Within r2SCAN+rVV10, OH on a GaN(0001) slab with 75% as many F as top Ga atoms (undissociated, 0.95 molecules/nm²) (remark: a self-trapped state could be lower; the gap nearly closes, so it's sensitive to the cell and method; the slab has an unscreened polarization field; a bond of the surface opens) is found to have a minimum O-Ga distance between adsorbate O and surface Ga of 2.07 angstrom and a largest-magnitude change in O-H bond length on adsorption (signed) of -0.008 angstrom.